Calculated properties

compound  space group  case  theory  remark  result
hafnon (hafnium silicate)  -  Fe at the Hf position (FeHf), charge -2, spin 2, about D2d symmetry, nucleus: O with 1 Si at 1.60 Å, 1 Hf at 2.15 Å and 1 Fe at 2.16 Å, 2.16 Å from the atom with the most spin, mean of 4 alike  r2SCAN on HSE06 geometries  -  atomic spin population (Voronoi partitioning) 0.028 electrons
alpha-quartz germanium dioxide  P3_121  Hf at the Ge position neighboring Hf at the Ge position (HfGe–HfGe), charge +1, spin 1/2, about C1 symmetry, nucleus: Hf with 4 O at 1.91 to 2.09 Å, part of the defect, 2.09 Å from the atom with the most spin  PBEsol on HSE06 geometries  a lower, rearranged state exists  atomic spin population (Voronoi partitioning) -0.006 electrons
A-lanthanum oxide  -  Hf at the La position neighboring Y at the La position (HfLa–YLa), charge 0, spin 1/2, about C1 symmetry, nucleus: La with 7 O at 2.37 to 3.11 Å, 3.62 Å from the atom with the most spin  r2SCAN on HSE06 geometries  -  atomic spin population (Voronoi partitioning) 0.131 electrons
o-hafnium oxide  Pca2_1  Si at the Hf position neighboring the H interstitial (Si_Hf–H_i), charge 0, spin 1/2, about C1 symmetry, nucleus: Si with 3 O at 1.64 to 1.66 Å and 1 H at 1.88 Å, part of the defect and with the most spin  HSE  this charge is never the stable one; the electron may be partly the host's own  atomic spin population (Voronoi partitioning) 0.393 electrons; s-projected spin magnetization within the atom's PAW sphere 0.121 electrons; p-orbital spin population in the atom's PAW sphere 0.160 electrons; d contribution to the site's PAW-sphere spin magnetisation 0.018 electrons
ordered Hf0.5Zr0.5O2  Pc  Al at the Zr position neighboring W at the Hf position (AlZr–WHf), polar orthorhombic phase, Hf and Zr in alternate (001) planes, charge -3, spin 1, about C1 symmetry, nucleus: W with 6 O at 2.09 to 2.26 Å and 1 Zr at 2.77 Å, part of the defect and with the most spin  HSE  -  atomic spin population (Voronoi partitioning) 1.602 electrons; s-projected spin magnetization within the atom's PAW sphere 0.080 electrons; p-orbital spin population in the atom's PAW sphere 0.002 electrons; d contribution to the site's PAW-sphere spin magnetisation 1.480 electrons
indium phosphide  -  Ga at the P position (GaP), charge -1, spin 1/2, about C1 symmetry, nucleus: P with 4 In at 2.56 to 2.57 Å, 4.24 Å from the atom with the most spin  r2SCAN on HSE06 geometries  -  atomic spin population (Voronoi partitioning) 0.057 electrons
4H-silicon carbide  -  C on the Si site neighboring P at the Si position (CSi–PSi), 4H polytype, charge 0, spin 1/2, on the quasi-cubic site of Si and the quasi-cubic site of Si, about C1 symmetry, nucleus: Si with 4 C at 1.88 to 1.90 Å, 2.68 Å from the atom with the most spin  HSE  this charge is never the stable one  atomic spin population (Voronoi partitioning) 0.032 electrons; s-projected spin magnetization within the atom's PAW sphere 0.005 electrons; p-orbital spin population in the atom's PAW sphere 0.005 electrons; d contribution to the site's PAW-sphere spin magnetisation 0.007 electrons
zinc-blende SiGe  F-43m  Ag on Si's site, an ordered alloy, charge -1, spin 1, about C3v symmetry, nucleus: Ge with 4 Si at 2.40 to 2.41 Å, 6.05 Å from the atom with the most spin, mean of 6 alike  PBEsol on HSE06 geometries  the ground state is unsure  atomic spin population (Voronoi partitioning) 0.031 electrons